Simulation summary

Mg$_{2}$CdV$_{2}$O$_{8}$ in P2$_{1}$/c, monoclinic
functional: HSE06
calculated band gap: 4.32 eV

V$_{2}$O$_{5}$ in P4, tetragonal
functional: HSE06
calculated band gap: 2.62 eV
experiment: V2O5 (Pmmn): band gap 2.23 eV

MgAl$_{2}$As$_{2}$S in Cmc2$_{1}$, orthorhombic
functional: HSE06
calculated band gap: 3.17 eV

Nb2MoPb5Te2 in P4/mmm
functional: r²SCAN+rVV10
calculated band gap: 0.00 eV

chalcopyrite CdSnP$_{2}$
functional: an optimally tuned hybrid with spin-orbit coupling
calculated band gap: 1.07 eV
experiment: band gap 1.17 eV (chalcopyrite, direct, lowest interband transition A)

2H-NbSe2 in P63/mmc
functional: r²SCAN+rVV10
calculated band gap: 0.00 eV
experiment: band gap 0 eV (a metal, no gap)

BeInAsTe in R3m
functional: evGW0
calculated band gap: 1.91 eV

Hg3ZnS4 in I-42m
functional: HSE06
calculated band gap: 1.01 eV